Compound; Space group; Case; expt.; Theory; Remark; Result
Pb2STe; Pmc21; Ga substituting for Pb (6-fold site), 1 in 16; -; DFT-PBEsol; -; substitutional energy 0.38 eV
La2Rh3Au intermetallic; #166; Rh_La×, 24-atom cell, μ_i = μ_i(pure element); -; DFT-PBEsol; -; energy of formation 2.36 eV
ZrRhCuSi2; I-4m2; (100) surface, 3.7 Å film; -; DFT-HSE06; -; calculated band-gap energy 0.00 eV
RhCu5 intermetallic; #65; (100) facet, d_slab = 3.7 Å; -; r2SCAN+SOC; -; work function Φ 4.81 eV
AuNiBi; F-43m; neutral Bi vacancy, 24-atom cell; -; DFT-HSE06; -; density of electronic states g(E) within roughly 0.4 eV on either side of the Fermi level 0.349 states/eV per atom
Sc2RuZn2 intermetallic; #139; -; -; DFT-r2SCAN; -; volume per atom 16.9 Å^3/atom
FrCdCl3 (francium cadmium chloride); #221; Zn_Cd, 1 in every 8 substituted; -; DFT-PBEsol; -; substitutional energy 0.24 eV
Cd4Zn2SeTe5; #1; Al_Cd (site 3 of 4), 1 in every 8 substituted; -; DFT-HSE06; -; "calculated largest eigenvalue gap in the neighborhood of the Fermi level 1.056 eV; calculated gap between the highest occupied and lowest unoccupied levels 0.000 eV"
RhAuCu2; P4/mmm; (110) surface, 7.8 Å film; -; DFT-r2SCAN; -; surface energy 1.68 J m-2
TaSiTe; #129; 2D sheet, 1 layer thick; -; r2SCAN+D3(BJ); -; work function Φ 4.24 eV
Nb (001); #66; d_slab = 4.8 Å; Nb (Im-3m): mean surface energy = 2.1 J/m² (high temperature, printed temperature unit doubtful); DFT-r2SCAN; -; surface energy 2.12 J m-2
BaYIn2 intermetallic; #123; (110) facet, d_slab = 8.3 Å; -; r2SCAN+SOC; -; density of electronic states g(E) within roughly 0.2 eV on either side of the Fermi level 0.562 states/eV per atom
MgAl2O4 (magnesium aluminum oxide); #63; Zn_Mg, 1 in every 6 substituted; -; DFT (LDA); doubtful: it includes the strain energy of another functional's geometry; substitutional energy 3.17 eV
Nb2B3; C2/c; Al substituting for B (site 1 of 3), 1 in 30; -; DFT-HSE06; -; density of electronic states g(E) within roughly 0.4 eV on either side of the Fermi level 0.241 states/eV per atom
Ti4InSbN2 (11-20); #187; d_slab = 6.3 Å; -; DFT-PBEsol; -; work function Φ 3.73 eV
Ba2SrCr2O8 (barium strontium chromium oxide); #160; V_O× (site 4 of 4), supercell size: 26 atoms; -; DFT-HSE06; -; "density of electronic states g(E) within roughly 0.4 eV on either side of the Fermi level 0.000 states/eV per atom; total spin moment m_s of the cell 6 Bohr magnetons; largest single-site spin moment (m_max) 2.202 Bohr magnetons"